According to r²SCAN, Sm2Pt3Ge5 (space group Ibam) has an average Sm Bader charge of 1.64 e, an average Pt Bader charge of -1.19 e and an average Ge Bader charge of 0.06 e.
According to r2SCAN+rVV10, CsLiCeS3 (space group P2_1/m) has an average Cs Bader charge of 0.82 e, an average Li Bader charge of 0.87 e, an average Ce Bader charge of 1.96 e and an average S Bader charge of -1.22 e.
According to r²SCAN, Ta2Nb5Mo4 (space group C2/m) has an average Ta Bader charge of 0.39 e, an average Nb Bader charge of 0.35 e and an average Mo Bader charge of -0.63 e.
According to r2SCAN+rVV10, MgGaAlTe4 (space group I-4) has an average Mg Bader charge of 1.59 e, an average Ga Bader charge of 0.71 e, an average Al Bader charge of 1.99 e and an average Te Bader charge of -1.07 e.
At the r²SCAN level, HgAlF5 (space group Immm) shows an average Hg Bader charge of 1.43 e, an average Al Bader charge of 2.65 e and an average F Bader charge of -0.82 e.
At the r2SCAN+rVV10 level, AgSb2TeS3 (space group R-3m) shows an average Ag Bader charge of 0.42 e, an average Sb Bader charge of 1.17 e, an average Te Bader charge of -0.27 e and an average S Bader charge of -0.83 e.
According to r²SCAN, HoWC2 (space group Pnma) has an average Ho Bader charge of 1.75 e, an average W Bader charge of 1.61 e and an average C Bader charge of -1.68 e.
At the r2SCAN+rVV10 level, CaBiS2F (space group P4/nmm) shows an average Ca Bader charge of 1.64 e, an average Bi Bader charge of 1.33 e, an average S Bader charge of -1.06 e and an average F Bader charge of -0.85 e.
At the r²SCAN level, Au2PdGa (space group Fmmm) shows an average Au Bader charge of -0.33 e, an average Pd Bader charge of -0.12 e and an average Ga Bader charge of 0.77 e.
At the r2SCAN+U level, Mn2OF3 (space group Amm2) shows an average Mn Bader charge of 1.79 e, an average O Bader charge of -1.18 e and an average F Bader charge of -0.80 e.
At the r²SCAN level, Nd(SeO3)Cl (space group Pnma) shows an average Nd Bader charge of 2.29 e, an average Se Bader charge of 2.11 e, an average Cl Bader charge of -0.75 e and an average O Bader charge of -1.22 e.
At the r²SCAN level, PdCuAs (space group I4mm) shows an average Pd Bader charge of -0.20 e, an average Cu Bader charge of 0.29 e and an average As Bader charge of -0.09 e.
According to r²SCAN, Rh4PdPt4 (space group I4/mmm) has an average Rh Bader charge of 0.19 e, an average Pd Bader charge of 0.03 e and an average Pt Bader charge of -0.20 e.
According to r²SCAN, CrNiPd3 (space group C2/c) has an average Cr Bader charge of 0.99 e, an average Ni Bader charge of 0.18 e and an average Pd Bader charge of -0.39 e.
At the r²SCAN level, CaTiTeO6 (space group P-31c) shows an average Ca Bader charge of 1.69 e, an average Ti Bader charge of 2.36 e, an average Te Bader charge of 3.45 e and an average O Bader charge of -1.25 e.
According to r²SCAN, BaMg2PdZn (space group P4/mmm) has an average Ba Bader charge of 1.04 e, an average Mg Bader charge of 1.15 e, an average Pd Bader charge of -3.09 e and an average Zn Bader charge of -0.25 e.
At the r2SCAN+rVV10 level, Ag2AlGeSe4 (space group I-4) shows an average Ag Bader charge of 0.34 e, an average Al Bader charge of 2.21 e, an average Ge Bader charge of 0.83 e and an average Se Bader charge of -0.93 e.
According to r²SCAN, Ba2PdCuZn6 (space group Fm-3m) has an average Ba Bader charge of 1.17 e, an average Pd Bader charge of -1.02 e, an average Cu Bader charge of -0.59 e and an average Zn Bader charge of -0.12 e.
According to r²SCAN, VPd6Ag3 (space group P2_1/m) has an average V Bader charge of 1.29 e, an average Pd Bader charge of -0.27 e and an average Ag Bader charge of 0.11 e.
According to r²SCAN, Ba4MgAg (space group P4/mmm) has an average Ba Bader charge of 0.69 e, an average Mg Bader charge of -1.25 e and an average Ag Bader charge of -1.51 e.
At the r²SCAN level, Rh2SiAs (space group Pmn2_1) shows an average Rh Bader charge of -0.46 e, an average Si Bader charge of 0.83 e and an average As Bader charge of 0.08 e.
According to r²SCAN, La2PtCuSi4 (space group Amm2) has an average La Bader charge of 1.52 e, an average Pt Bader charge of -1.93 e, an average Cu Bader charge of -0.49 e and an average Si Bader charge of -0.16 e.
At the r2SCAN+rVV10 level, Sc2SbTe (space group P4/mmm) shows an average Sc Bader charge of 1.56 e, an average Sb Bader charge of -1.68 e and an average Te Bader charge of -1.43 e.
At the r2SCAN+rVV10 level, NaB3H8 (space group Pmmn) shows an average Na Bader charge of 0.90 e, an average B Bader charge of 1.40 e and an average H Bader charge of -0.64 e.